Computed values

Calculations on TiAg3 [Imm2] with EAM (force field) yield a shear modulus (Hill average) of 33.03 GPa, a Young's modulus (Hill average) of 90.05 GPa, a highest zone-centre vibration of the computed cell of 230.5 cm⁻¹, a Poisson's ratio (Hill average) of 0.363, a longitudinal speed of sound in a polycrystal of 4.163 km/s and a transverse speed of sound in a polycrystal of 1.929 km/s.
Calculations on Cs4Ba3Na5 [Amm2] with MACE-MPA-0 (machine-learned potential) (remark: doubtful: it relaxed to a cell whose proportions differ from the given one's by over 8%) yield a shear modulus (Hill average) of 1.54 GPa, a Young's modulus (Hill average) of 4.12 GPa, a highest zone-centre vibration of the computed cell of 103.1 cm⁻¹ and an energy of mixing from CsBa2 and CsNa2 in the P63/mmc structure of 21.34 meV/atom.
Calculations on monoclinic Zr3Ti2VC6 [C2/m] with PET-OMAD-S (machine-learned potential) yield a shear modulus (Hill average) of 163.8 GPa, a Young's modulus (Hill average) of 401.0 GPa, a Poisson's ratio (Hill average) of 0.224, a longitudinal speed of sound in a polycrystal of 8.648 km/s, a transverse speed of sound in a polycrystal of 5.156 km/s and an elastic Debye temperature of 762.6 K.
With MEAM (force field), we obtain for cubic CuPd3 [Pm-3m] a shear modulus (Hill average) of 50.41 GPa, a Young's modulus (Hill average) of 138.7 GPa, a highest zone-centre vibration of the computed cell of 210.2 cm⁻¹, an energy of mixing from Pd and Cu in the Fm-3m structure of -75.22 meV/atom, a Poisson's ratio (Hill average) of 0.375 and a longitudinal speed of sound in a polycrystal of 4.680 km/s.
With MACE-MPA-0 (machine-learned potential), we obtain for orthorhombic CuInSnO4 [Imma] a shear modulus (Hill average) of 26.97 GPa, a Young's modulus (Hill average) of 74.79 GPa, a Poisson's ratio (Hill average) of 0.387, a longitudinal speed of sound in a polycrystal of 4.762 km/s, a transverse speed of sound in a polycrystal of 2.047 km/s and an elastic Debye temperature of 290.6 K.
Calculations on As [Pm-3m] with MACE-MPA-0 (machine-learned potential) yield a shear modulus (Hill average) of 43.53 GPa, a Young's modulus (Hill average) of 111.3 GPa, an elastic constant C11 of 217.2 GPa, an elastic constant C12 of 17.37 GPa and an elastic constant C44 of 23.03 GPa. As measured, As (R-3m) has a Young's modulus of 75.8 GPa.
Calculations on tetragonal ordered Si0.75Ge0.25 [P-4m2] with r2SCAN yield a shear modulus (Hill average) of 65.43 GPa, a Young's modulus (Hill average) of 158.2 GPa, an energy of mixing from Si and Ge in the Fd-3m structure of 12.39 meV/atom, a Poisson's ratio (Hill average) of 0.209, a longitudinal speed of sound in a polycrystal of 7.542 km/s and a transverse speed of sound in a polycrystal of 4.574 km/s.
With PET-MAD-S 1.6 (machine-learned potential), we obtain for ZrSiC2 [Cm] a shear modulus (Hill average) of 57.25 GPa, a Young's modulus (Hill average) of 154.3 GPa, a highest zone-centre vibration of the computed cell of 884.7 cm⁻¹, a Poisson's ratio (Hill average) of 0.347, a longitudinal speed of sound in a polycrystal of 7.270 km/s and a transverse speed of sound in a polycrystal of 3.517 km/s.
Calculations on hexagonal NbMoAlC [P-6m2] with PET-OMAD-S (machine-learned potential) yield a shear modulus (Hill average) of 107.4 GPa, a Young's modulus (Hill average) of 267.1 GPa, an elastic constant C11 of 292.1 GPa, an elastic constant C12 of 91.65 GPa, an elastic constant C13 of 124.2 GPa and an elastic constant C33 of 296.3 GPa.
With PBE, we obtain for trigonal Al3As2Sb [P3m1] a shear modulus (Hill average) of 34.17 GPa, a Young's modulus (Hill average) of 86.02 GPa, an elastic constant C11 of 108.7 GPa and an elastic constant C12 of 38.79 GPa.
With MACE-MPA-0 (machine-learned potential), we obtain for Cu2InAlO4 [P-3m1] a shear modulus (Hill average) of 42.74 GPa, a Young's modulus (Hill average) of 115.6 GPa, an elastic constant C11 of 172.8 GPa, an elastic constant C12 of 81.48 GPa, an elastic constant C13 of 87.89 GPa and an elastic constant C33 of 378.4 GPa.
With MACE-MPA-0 (machine-learned potential), we obtain for monoclinic Y2HfSiO7 [Cm] a shear modulus (Hill average) of 36.30 GPa, a Young's modulus (Hill average) of 97.72 GPa, a Poisson's ratio (Hill average) of 0.346, a longitudinal speed of sound in a polycrystal of 5.542 km/s, a transverse speed of sound in a polycrystal of 2.688 km/s and an elastic Debye temperature of 365.3 K.
With MACE-MPA-0 (machine-learned potential), we obtain for rhombohedral PbSnSTe [R3m] (remark: doubtful: the cell is unstable against strain in DFT) a shear modulus (Hill average) of 12.90 GPa, a Young's modulus (Hill average) of 33.41 GPa, an elastic constant C11 of 57.96 GPa, an elastic constant C12 of 21.78 GPa, an elastic constant C13 of 19.58 GPa and an elastic constant C33 of 27.07 GPa.
Calculations on triclinic Ge3CSi16 [P1] with SevenNet-l3i5 (machine-learned potential) yield a shear modulus (Hill average) of 43.56 GPa, a Young's modulus (Hill average) of 111.7 GPa, a highest zone-centre vibration of the computed cell of 518.5 cm⁻¹, an energy of mixing from GeSi4 and CSi4 in the Cm structure of 31.64 meV/atom, a Poisson's ratio (Hill average) of 0.282 and a Vickers hardness (empirical estimate) of 6.578 GPa.
With Stillinger-Weber (force field), we obtain for orthorhombic Zn3CdS3Se [Amm2] a shear modulus (Hill average) of 36.43 GPa, a Young's modulus (Hill average) of 94.96 GPa, a highest zone-centre vibration of the computed cell of 449.1 cm⁻¹, an energy of mixing from Zn4S3Se and Cd4S3Se in the Amm2 structure of 20.29 meV/atom, a Poisson's ratio (Hill average) of 0.303 and a longitudinal speed of sound in a polycrystal of 5.294 km/s.
With MACE-MPA-0 (machine-learned potential), we obtain for tetragonal Hf2GeSiO8 [I-4] a shear modulus (Hill average) of 96.47 GPa, a Young's modulus (Hill average) of 252.9 GPa, an elastic constant C11 of 411.3 GPa, an elastic constant C12 of 168.2 GPa, an elastic constant C13 of 140.1 GPa and an elastic constant C33 of 311.9 GPa.
With PBEsol, we obtain for trigonal Cd6SSe3Te2 [P3m1] a shear modulus (Hill average) of 13.97 GPa, a Young's modulus (Hill average) of 38.25 GPa, an elastic constant C11 of 67.91 GPa, an elastic constant C12 of 41.46 GPa and an elastic constant C13 of 35.13 GPa.
With PET-MAD-S 1.6 (machine-learned potential), we obtain for orthorhombic NbWMo2 [Cmm2] a shear modulus (Hill average) of 88.03 GPa, a Young's modulus (Hill average) of 226.8 GPa, a Poisson's ratio (Hill average) of 0.288, a longitudinal speed of sound in a polycrystal of 4.987 km/s, a transverse speed of sound in a polycrystal of 2.720 km/s and an elastic Debye temperature of 355.8 K.
Calculations on rhombohedral Hf2WTi2C5 [R3m] with PET-OMAD-S (machine-learned potential) yield a shear modulus (Hill average) of 173.0 GPa, a Young's modulus (Hill average) of 425.8 GPa, an elastic constant C11 of 489.6 GPa, an elastic constant C12 of 143.2 GPa, an elastic constant C13 of 162.0 GPa and an elastic constant C33 of 454.9 GPa.
With rigid-ion Morse (force field), we obtain for Mg3ZnO4 [Pm-3m] a shear modulus (Hill average) of 103.5 GPa, a Young's modulus (Hill average) of 258.8 GPa, an energy of mixing from ZnO and MgO in the Fm-3m structure of 2.529 meV/atom, a Poisson's ratio (Hill average) of 0.251, a longitudinal speed of sound in a polycrystal of 8.346 km/s and a transverse speed of sound in a polycrystal of 4.815 km/s.
With PET-OMat-S+D3(BJ) (machine-learned potential), we obtain for monoclinic HfSn2Se6 [C2/m] a shear modulus (Hill average) of 18.47 GPa and a Young's modulus (Hill average) of 47.41 GPa.
With MACE-MPA-0 (machine-learned potential), we obtain for InAlO3 [R32] a shear modulus (Hill average) of 86.36 GPa, a Young's modulus (Hill average) of 224.4 GPa, an elastic constant C11 of 331.6 GPa, an elastic constant C12 of 156.4 GPa, an elastic constant C13 of 109.3 GPa and an elastic constant C33 of 277.4 GPa.
With MEAM (force field), we obtain for monoclinic Mn2Fe5Co [C2/m] a shear modulus (Hill average) of 75.20 GPa, a Young's modulus (Hill average) of 197.6 GPa, a highest zone-centre vibration of the computed cell of 290.2 cm⁻¹, an energy of mixing from MnFe3 and MnCo3 in the R-3m structure of -29.41 meV/atom, a Poisson's ratio (Hill average) of 0.314 and a longitudinal speed of sound in a polycrystal of 5.917 km/s.
Calculations on Nb4Co4SnPb3 [P-43m] with PBEsol yield a shear modulus (Hill average) of 70.97 GPa, a Young's modulus (Hill average) of 186.0 GPa, a highest zone-centre vibration of the computed cell of 280.4 cm⁻¹, an energy of mixing from NbCoSn and NbCoPb in the F-43m structure of 0.745 meV/atom, a Poisson's ratio (Hill average) of 0.310 and a longitudinal speed of sound in a polycrystal of 4.936 km/s.